Calculated properties

compound & symmetry & method & remark & electron band mass [m_e] \\
\hline
SrCaWMoO8 & I-4 & LDA & doubtful & 2.58 \\
TiSn3SSe7 & P3m1 & r2SCAN+D3(BJ) & - & 0.73 \\
Ca4Sc6O13 & I-43m & LDA & - & 0.56 \\
MgZnTiSnO6 & R3 & r2SCAN+D3(BJ) & - & 1.13 \\
CaTa2O6 & P4/mmm & PBEsol & doubtful & 0.41 \\
KYF4 & P4/mmm & TASK & - & 3.76 \\
CsAgOsO4 & I-4 & r2SCAN+D3(BJ) & - & 0.98 \\
Li2MgGeTe4 & I-4 & HSE06 & doubtful & 0.53 \\
Sr2H4Se3S & Cm & r2SCAN+D3(BJ) & doubtful & 0.60 \\
MgBe2Zn2Se5 & R3m & r2SCAN & - & 0.19 \\
La2PdZnO6 & R-3 & r2SCAN & - & 1.43 \\
Al2TeSe4 & I4/m & r2SCAN & - & 0.72 \\
RbCdPBr3Cl3 & P1 & PBEsol & doubtful & 1.80 \\
InB4P4Sb & I-4 & HLE17 & - & 0.42 \\
ordered Cs2.5Rb0.5Au2I & C2/m & r2SCAN & - & 0.51 \\
ordered Pb2CdSe2.5Te0.5 & P-3m1 & LDA & doubtful: the gap is so narrow that the bands may be inverted & 0.14 \\